First-principles data

- AlCl₃ (aluminum trichloride), neutral aluminum on the chlorine site in a sheet, supercell size: 32 atoms: PBEsol (remark: doubtful) ionization potential 4.99 eV
- Pb5S3Se2 in R-3m, (11-20) surface, 8.5 Å film: r²SCAN ionization potential 4.79 eV
- monoclinic AlBN2 (010) in Cm, no. 8, 4.0 Å thin film: PBE ionization potential 4.80 eV
- rhombohedral InAlPSb (11-20) in R3m, no. 160, 8.5 Å thin film: r²SCAN ionization potential 5.31 eV